DFT results

CuSn3O4 in Fmm2
functional: rev-vdW-DF2
remark: doubtful
harmonic mean of the directional hole effective masses: 1.359 m₀

rhombohedral BiAl3O6 in R3, No. 146
functional: SevenNet-0 (machine-learned potential)
atomic volume: 10.2 A^3/atom